Computed values

[DFT-PBEsol] TlSbTeO6 (P312), (11-20) surface plane, 7.9 Å thick layer: VBM depth below vacuum = 7.2 eV
[HISS] K2CdGeSe4 (I-42m), (100) surface plane, 7.9 Å thick layer: VBM depth below vacuum = 6.7 eV
[HSEsol] Ca2MnI6, S substituting for I in a sheet, 1 in 24: VBM depth below vacuum = 7.0 eV
[SCAN+rVV10] CdHg2STe2 (Imm2), (100) surface plane, 6.7 Å thick layer: VBM depth below vacuum = 5.2 eV
[DFT-HSE06] Mg2SSe (I-42d), (110) surface plane, 8.2 Å thick layer: VBM depth below vacuum = 6.9 eV
[DFT-r2SCAN] dibarium silicide (Pnma), (010) surface plane, 5.3 Å thick layer (remark: doubtful: the result may have an error that comes from the set-up or the analysis): VBM depth below vacuum = 2.0 eV
[DFT-r2SCAN] Sn5SSe4 (I4/mmm), (100) surface plane, 8.4 Å thick layer: VBM depth below vacuum = 4.8 eV
[HISS+SOC] LiAuC2 (P-6m2), (11-20) surface plane, 9.4 Å thick layer: VBM depth below vacuum = 6.9 eV
[DFT (LDA)] InAl3P2Sb2 (P3m1), (11-20) surface plane, 4.2 Å thick layer: VBM depth below vacuum = 5.6 eV
[r2SCAN+D3(BJ)-ATM] thorium nitride chloride (P4/nmm), (100) surface plane, 12.1 Å thick layer: VBM depth below vacuum = 4.7 eV
[r2SCAN+rVV10] BaCaSi (Pnma), (100) surface, 4.2 Å film: VBM depth below vacuum = 2.4 eV
[DFT (LDA)] Ge2SeTe, two-dimensional structure, at an in-plane biaxial strain of +0.75% (remark: doubtful): VBM depth below vacuum = 4.5 eV
[DFT-r2SCAN] Sb2O3 (Pccn), (001) surface, 10.8 Å film: VBM depth below vacuum = 5.4 eV
[HISS] NaCd2InS4 (I-42m), (100) surface, 12.1 Å film: VBM depth below vacuum = 6.9 eV
[DFT-PBEsol] HgZn2SSe2 (Cm), (010) surface plane, 4.0 Å thick layer: VBM depth below vacuum = 5.7 eV
[DFT-r2SCAN] CsCl-type cesium hydride (Pm-3m), (110) surface plane, 15.8 Å thick layer: VBM depth below vacuum = 3.0 eV
[PBEsol+D3] BaCa4Te5 (C2/m), (100) surface, 13.1 Å film: VBM depth below vacuum = 4.8 eV
[rSCAN] rutile germania, (100) surface plane, 11.1 Å thick layer: VBM depth below vacuum = 8.9 eV
[DFT (LDA)] CdHg4ZnS6 (Cm), (010) surface plane, 18.4 Å thick layer: VBM depth below vacuum = 5.9 eV
[HSEsol] gadolinium pyrogermanate (C2/m), (110) surface plane, 11.1 Å thick layer: VBM depth below vacuum = 7.4 eV
[DFT-PBEsol] Sc2AlNbO7 (Cm), (010) surface plane, 8.9 Å thick layer: VBM depth below vacuum = 6.5 eV
[BEEF-vdW] La2WN4 (Fddd), (001) surface plane, 13.1 Å thick layer: VBM depth below vacuum = 5.2 eV
[HISS] MnCoO4 (Imma), (110) surface plane, 4.0 Å thick layer (remark: doubtful: this k-mesh is coarse for a metal): VBM depth below vacuum = 7.6 eV
[DFT-r2SCAN] Sn2Ge3Se2Te3 (R3m), (11-20) surface plane, 6.3 Å thick layer: VBM depth below vacuum = 5.1 eV